Computed values

Q: What does DFT (LDA) give for the (100) surface of rutile WO2 (P42/mnm) (9.9 Å film)?
A: The D(E) averaged from about 0.2 eV below to about 0.2 eV above E_F is 0.363 states/eV per atom.

Task: estimate the SevenNet-0 (machine-learned potential) result for TaNb₃N₄ (P6̄m2, hexagonal).
Answer: lowest ω_opt(Γ) (< 0 if imaginary) 75.22 cm^-1

Task: estimate the DFT-PBEsol result for a (111)-oriented slab of Fe (iron) (about 12 Å thick, with V for the outermost Fe) (remark: doubtful).
Answer: magnetic moment per atom 1.62 μB/atom

Q: What does rev-vdW-DF2 give for a ScNbC₂(112̄0) slab (R3̄m, rhombohedral) (4.8 Å film)?
A: The Fermi-level density of states is 0.526 states/eV per atom.

Task: estimate the MACE-MPA-0 (machine-learned potential) result for InGaScAlO₆ (R3, rhombohedral).
Answer: elastic stiffness coefficient c44 74.73 GPa, highest phonon frequency at q = 0 for the cell used in the calculation 640.2 cm^-1, enthalpy of mixing ΔH_mix from the R3 end members InGaAl₂O₆ and InGaSc₂O₆ 6.044 meV atom⁻¹, Poisson's ratio ν_H in the Hill approximation 0.290, polycrystalline longitudinal sound velocity 7.115 km/s and transverse elastic wave velocity in the polycrystal 3.868 km/s

Q: What does DFT-PBEsol give for a rock salt lithium chloride(110) slab (12.6 Å film)?
A: The conduction band minimum below the vacuum level is 1.49 eV.

Task: estimate the revPBE result for a B31 nickel monosilicide(001) slab (8.3 Å film).
Answer: work function Φ 4.31 eV
Measurements on NiSi (Pnma) find a work function of 4.7 eV.

Task: estimate the DFT-PBE result for an O-for-N substitution (site 1 of 6) in InGa₅N₆ (P3m1, trigonal) (1 in 18).
Answer: unit-cell edge length a 3.282 angstrom, c-axis lattice parameter 16.18 angstrom, average nearest-neighbor distance at the 4-coordinate dopant site 2.076 angstrom and change in cell volume per atom 1.132 %

Task: estimate the DFT-PBEsol result for a Bi-for-As substitution in Al₂PAs (R3m, rhombohedral) (1 in 13).
Answer: unit-cell edge length a 3.960 angstrom, c-axis lattice parameter 19.42 angstrom, average nearest-neighbor distance at the 4-coordinate dopant site 2.639 angstrom and change in cell volume per atom 1.233 %

Q: What does DFT-PBEsol give for a neutral Ag interstitial in Ag3Al4 (I4/mmm) (35-atom cell, Ag-rich) (remark: doubtful)?
A: The formation enthalpy is 2.28 eV.

Q: What does DFT-PBE give for a neutral B vacancy defect (next to 6 B) in B₆P (boron subphosphide) (R3̄m, rhombohedral) (28-atom cell)?
A: The average outward displacement of the defect's nearest neighbors is 0.039 angstrom and the displacement d_max of the most displaced host atom is 0.251 angstrom.

Q: What does PET-OMAD-S (machine-learned potential) give for Sb at a substitutional site (site 2 of 2) in Se (selenium) (C2, monoclinic) (under +2% of biaxial strain in the (11-20) plane, 1 in 24)?
A: The ΔE_sub is -0.24 eV.